DFT results

transition-state theory on rev-vdW-DF2//r2SCAN+rVV10 gives RuO4 adsorbed on a full inhibitor layer of acetic acid (bound by AcOH → C2H3O2* + ½ H2; 7.6 per nm²), less one molecule per cell, on Ru(0001) (clean surface) (surface cell area 1.57 nm², p = 10 Pa) (remark: not checked against measurements; its electronic state is in doubt; with estimated vibrations) a log10(equilibrium coverage) of the molecularly adsorbed species at 250 °C, as a fraction of sites and with reactions neglected of 0.0. r2SCAN + SOC + Boltzmann transport with a constant mean free path gives Ta4N5 (I4/m) (r2SCAN lattice parameters and atomic positions) (remark: not checked against measurements) a [ρ(B) − ρ(0)]/ρ(0) (orbital, B ⊥ J, mean of three axes, Bλ = 100 T nm) of 0.70 %, a [ρ(B) − ρ(0)]/ρ(0) (orbital, B ⊥ J, mean of three axes, Bλ = 1000 T nm) of 28 %, a longitudinal orbital magnetoresistance Δρ/ρ at Bℓ = 100 T nm, averaged over three axes of 0.11 % and a longitudinal orbital magnetoresistance Δρ/ρ at Bℓ = 1000 T nm, averaged over three axes of 4.0 %. CCSD(T)//ωB97X-D3(BJ) predicts that the gas-phase dissociative electron attachment e⁻ + Al(dmae) → Al + dmae⁻ (dmae: 2-dimethylaminoethoxo) (remark: not checked against measurements) has a minimum energy thermochemically required for the reaction at 0 K of 3.55 eV. optB88-vdW//rev-vdW-DF2 predicts that N(CH3)2* + SiCl3* formation from SiCl3N(CH3)2* on the (210) plane of TiSi with a terminating Si layer (unit cell edges b < c < a) (remark: not checked against measurements) has a surface reaction energy ΔE, each adsorbate in its own cell of -0.90 eV. ωB97M-V//ωB97X-D3(BJ) gives the gas-phase protolysis SiH2I2 + HCOOH → SiHI2OCHO + H2 a ΔH of reaction at 298 K of -71.1 kJ/mol, a reaction free energy ΔG at 100 °C and 1 bar of -52.9 kJ/mol, a reaction free energy ΔG at 200 °C and 1 bar of -48.0 kJ/mol, a reaction free energy ΔG at 300 °C and 1 bar of -43.4 kJ/mol and a reaction free energy ΔG at 400 °C and 1 bar of -39.0 kJ/mol. DFT (r2SCAN) gives an O atom (bonded to 1 In, 1 Ga and 1 Zn; 3.23 Å from the defect) at an O vacancy (charge 0; the missing O was bonded to 1 In, 1 Ga and 1 Zn; nearest metals Ga at 1.4 Å, In at 1.8 Å, Zn at 2.4 Å, Zn at 3.2 Å and Zn at 3.3 Å) in amorphous In-Ga-Zn oxide (In:Ga:Zn = 1:1:2) (remark: not checked against measurements; a learned potential made the glass; with the core hole its sign may differ) an initial-state contribution to the O 1s binding energy shift from the average over O atoms in the defect-free film of -0.46 eV and a defect-induced initial-state shift in the O 1s binding energy of the same atom of -0.18 eV. PBEsol ΔSCF on HSE06 geometries predicts that a Si atom (bonded to 4 Si at 2.32 to 2.35 Å; 1.9 Å into the Si from the interface) in a stack of SiO2/Si(001) structure after nitridation (remark: atoms' shifts narrowly missed their lab check; one small model of the interface; the frozen core made Si's shifts 12% too large in test molecules) has a core-level shift (CLS) of Si 2p from its mean binding energy at interior sites of the silicon layer of -0.15 eV, an initial-state (IS) term of the Si 2p core-level shift (CLS) with the mean line inside the Si taken as zero of -0.28 eV and a Si 2p final-state shift vs. the mean BE inside the Si layer of 0.13 eV. PBEsol on rescaled r2SCAN geometries gives a freestanding (111) thin film (t = 2.27 nm) of Cu (Fm-3m) ([1-21] transport, 11 ML slab, 300 K) (remark: not checked against measurements) a conductance per unit width in the ballistic limit of 32.4 G₀/nm, a ballistic conductance per unit cross-sectional area of 1.11 ×10¹⁵ S/m², a conductance per unit cross section relative to bulk in the ballistic limit of 0.976 and a conductivity normalised by its bulk value at the same constant τ of 0.946. harmonic transition-state theory on optB88-vdW//rev-vdW-DF2 predicts that the reaction Rh(C2H4)2(Cp)* + O* → Rh(cyclo[CCHCHCHCH])(C2H4)2* + OH* on Rh(111) precovered with 5.1 O per nm² (A = 1.57 nm²) (remark: the same calculation in rev-vdW-DF2 missed its lab check on clean surfaces' barriers; may be too fast, as any rise to the separated fragments isn't counted) has a log10(kf/s⁻¹) at 200 °C, per site at unit coverages of 2.8, a log10(kf/s⁻¹) at 300 °C, per site at unit coverages of 4.5 and a log10(kf/s⁻¹) at 400 °C, per site at unit coverages of 5.7. r2SCAN + T-matrix and Boltzmann transport predicts that an interstitial oxygen atom (O_i) in 3C-GaP (q = -2, n_def = 1 × 10²⁰ cm⁻³, no scattering by free carriers) (remark: this method missed its lab check on dopants that give free carriers; the defect's scattering is probably a little low) has a mean phonon-defect scattering rate at 0.5 THz (force-constant perturbation only) of 0.023 ns⁻¹, a mean phonon-defect scattering rate at 1 THz (force-constant perturbation only) of 0.40 ns⁻¹, a mean phonon-defect scattering rate at 1.5 THz (force-constant perturbation only) of 2.5 ns⁻¹, a mean phonon-defect scattering rate at 2 THz (force-constant perturbation only) of 14 ns⁻¹ and a mean phonon-defect scattering rate at 3 THz (force-constant perturbation only) of 89 ns⁻¹. RPBE//r2SCAN+rVV10 gives the etch step (*O)3Si(CH3) + HF(g) + HF(g) → (*O)3SiF + CH4(g) + HF(g) (HF replacing CH3, with a second HF as the proton's relay) on a-SiO2 with 4.1 Si-CH3 groups/nm² (at the silicon atom originally bound to oxygen at 1.61, 1.64 and 1.66 Å and to carbon at 1.84 Å, with the 1.84 Å bond being cleaved, 1.45 nm² slab model) (remark: r2SCAN+rVV10 missed its lab check on barriers; a higher saddle may lie on the way; may include the release of crowding strain; one patch of a glass that a learned potential made; one site of one small amorphous model) an E_act (adsorbed reactants → TS) of 2.56 eV, a ΔETS vs. isolated reactants of 2.14 eV and a transition-state energy relative to the adsorbed products of 3.80 eV. optB88-vdW//rev-vdW-DF2 gives the surface reaction CHCCH(a) → CHC(a) + CH(a) over Si-terminated PtSi(011) (axes b < a < c) (remark: not checked against measurements; the surface itself rearranges) a surface reaction energy ΔE, each adsorbate in its own cell of 1.64 eV. r2SCAN+rVV10 predicts that indium atom replacing tungsten in a free-standing 2H-WSe2 monolayer (remark: such values missed their lab check) has a (2−/−) level relative to the valence band maximum of 1.88 eV, a (2−/−) level's depth below the conduction band minimum of -0.17 eV and a position of the -1/-2 defect transition level relative to E_vac of -3.47 eV. RPBE//rev-vdW-DF2 gives the reaction SiH2Br* → SiHBr* + H* on Si-terminated ZrSi2(021) (axes c < a < b) (remark: not checked against measurements) a surface reaction energy ΔE, each adsorbate in its own cell of -0.32 eV. LAK + Landauer transport predicts that Zn substituting for Co at the Σ11 (113)[1-10] symmetric tilt grain boundary in fluorite CoSi2 (1.07 solute atoms per nm²) (remark: the same calculation in r2SCAN missed its lab check on pure metals' clean boundaries; may not be converged) has a solute-induced increase in specific grain boundary resistance of 0.47 fΩ m², an area-normalized resistance of 2.53 fΩ m², a mean electron reflectivity of 66.8 % and a Landauer conductance divided by cross-sectional area of 0.2636 ×10¹⁵ S/m². ωB97M-V/SMD//B3LYP-D4 with 12 explicit outer waters and a learned potential's vibrations gives the aqueous conversion of H3P2O7⁻ (singlet, protonated at phosphoryl O ×3) to H3P2O7⁻ (singlet, closed by a hydrogen bond from an acidic OH to another of its oxygens, protonated at phosphoryl O ×3) (ligand, in any protonation state: pyrophosphate) (remark: not checked against measurements; unsure by about 10 kJ/mol; a species often fell apart among outer waters) a standard free energy change ΔG° at 25 °C of 3.0 kJ/mol. PBE0-D3(BJ)//ωB97X-D3(BJ) gives the gas-phase ion-pair formation e⁻ + AsH2(SH) → AsH2⁺ + SH⁻ + e⁻ (remark: not checked against measurements) a minimum energy thermochemically required for the reaction at 0 K of 9.88 eV. ωB97M-V//ωB97X-D3(BJ) predicts that the ionizing electron–TaCl5(C2H4) collision producing TaCl5 + C2H4⁺ + 2e in the gas phase (remark: not checked against measurements) has a minimum energy thermochemically required for the reaction at 0 K of 10.55 eV. r2SCAN+rVV10 predicts that Pca2₁ ZrO2 with 3.12% Mg on cation sites, compensated by vacancies on 1.56% of O sites ((111) thin film under -3% biaxial strain, one quasirandom Zr31MgO63 supercell) has a unit-cell volume per cation site of 32.80 Å3, a d_polar, anion average, referenced to fluorite sites of 0.291 Å and a mean in-plane stress (tensile positive) of -11.9 GPa. HSE06 on r2SCAN+rVV10 geometries gives AlN in the flat-layer P6_3/mmc-type hexagonal structure (planarity imposed), 33.3% of cation sites occupied by Lu (in-plane lattice fixed to that of wurtzite (0001) at -1% biaxial strain, one Al32Lu16N48 special quasirandom structure) (remark: not checked against measurements) an E_VBM − E_VBM(wurtzite film), aligned at the anions of 1.19 eV and a lowest unoccupied level with respect to that of the wurtzite film, using the anions for alignment of -0.49 eV. ωB97M-V//ωB97X-D3(BJ) gives the gas-phase dissociative ionization e⁻ + ZrF4(OMe2) → ZrF4⁺ + Me2O + 2 e⁻ (remark: not checked against measurements) a minimum energy thermochemically required for the reaction at 0 K of 14.68 eV. DFT (r2SCAN) predicts that an O atom (of a hydroxyl; neighbours Zn at 1.96 Å (which has 4 O), Zn at 1.97 Å (4 O); H at 0.967 Å; 0.97 Å from the defect) at interstitial H (charge -1; as a hydroxyl; nearest metals Zn at 2.4 Å, Zn at 2.4 Å, Zn at 2.6 Å, Zn at 2.8 Å and Zn at 2.9 Å) in amorphous InZnO_x (In/Zn = 1/5) (remark: such values missed their lab check; a learned potential made the glass; it may ionize in a larger cell; metals trap two of the electrons, and in HSE06 such forms are almost never as stable as charge +1; includes a lasting rearrangement of the glass) has a ¹⁷O quadrupolar coupling constant C_Q of -6.98 MHz and a quadrupolar asymmetry parameter ηQ of 0.32. CCSD(T)//ωB97X-D3(BJ) predicts that gaseous In(acac) (name: (acetylacetonato)indium) (remark: not checked against measurements; the ion is at best metastable) has an adiabatic EA of 0.07 eV and a VDE of the anion of 0.37 eV. LAK on r2SCAN geometries predicts that an In atom (neighbours O at 2.07, 2.08 and 2.12 Å; H at 1.76 Å; nearest metal Ga at 3.28 Å; 1.76 Å from the defect) at an O vacancy holding two H (charge +2; as one H on metal and a hydroxyl; the missing O was bonded to 2 In and 1 Ga; nearest metals In at 2.1 Å, In at 2.4 Å, Ga at 2.4 Å, Ga at 3.2 Å and Zn at 3.5 Å) in amorphous oxide with a metal composition of In:Ga:Zn = 3:1:2 (remark: such values missed their lab check, which had only other elements; a learned potential made the glass) has a ¹¹⁵In quadrupolar coupling constant C_Q of -154 MHz and a quadrupolar asymmetry parameter ηQ of 0.87. DFT (PBEsol) gives Pd-site W impurity at the edge dislocation (b = 1/2⟨110⟩) in Pd (Fm-3m) (1/2⟨110⟩(111) slip system, dislocation line along ⟨112⟩, one defect every 9.5 Å along the dislocation) a bulk value of the shortest W bond length of 2.7 Å and a Löwdin charge of W in the bulk of 0.34 e. PBE0-D3(BJ)/SMD//B3LYP-D4 gives Si-Si bond oxidation in an aqueous medium with HO2⁻ as the oxidant (silicon represented by a Si(OH)3-SiH3 cluster) (2 additional explicit water molecules, 1 M etchant, stepwise oxidation) (remark: this method missed its lab check; the change with temperature is unreliable) a common logarithm of the transition-state theory (TST) rate per bond per second in 1 molar etchant at 80 °C of 8.3. DFT (r2SCAN) gives an O atom (neighbours Ga at 1.83 Å (which has 4 O), Ga at 1.85 Å (4 O), Zn at 1.96 Å (4 O)) in amorphous oxide with a metal composition of In:Ga:Zn = 1:3:2 (pristine structure from quench run 7) (remark: not checked against measurements; a learned potential made the glass) an initial-state contribution to the O 1s binding energy shift from the average over O atoms in the defect-free film of 0.45 eV. r2SCAN on HSE06 geometries gives W on Si's site in 4H-SiC (P63mc) (4H polytype, charge 0, spin 1, on the quasi-cubic site of Si, about C3v symmetry, nucleus: C with 4 Si at 1.88 to 1.89 Å, 4.88 Å from the atom with the most spin, mean of 3 alike) a site spin magnetisation (Voronoi-cell integration) of 0.006 electrons. ωB97M-V//PBE0-D3(BJ) gives the gas-phase reaction GeMe3(acac) → GeMe2(acac) + Me (acac: acetylacetonato) an enthalpy of bond dissociation at 298 K of 247.4 kJ/mol, a Gibbs free energy of reaction at 298 K and 1 bar of 206 kJ/mol, a Gibbs free energy of reaction at 500 K and 1 bar of 175 kJ/mol and a Gibbs free energy of reaction at 700 K and 1 bar of 145 kJ/mol. ωB97M-V//ωB97X-D3(BJ) predicts that the gas-phase dissociation B(OEt)2⁻ → B(OEt) + OEt⁻ (remark: not checked against measurements) has a dissociation energy D_0 of 2.43 eV. DFT (r2SCAN) predicts that O on an interstitial site at the deformation-type I2 stacking fault on (0001) in Zr (P6_3/mmc) has a dNN(O), lowest-energy fault site of 2.241 Å, an O nearest-neighbour distance far from the fault plane of 2.268 Å and a relaxation volume far from the fault of 2.9 Å3. r2SCAN with semicore states gives an O atom (bonded to 3 Ga at 1.84 to 1.88 Å) (the higher in coupling of 2 such) in amorphous Ga-Zn oxide (Ga:Zn = 5:1) (defect-free, quenched sample 1) (remark: such values missed their lab check; a learned potential made the glass) a ¹⁷O quadrupolar coupling constant C_Q of 6.31 MHz.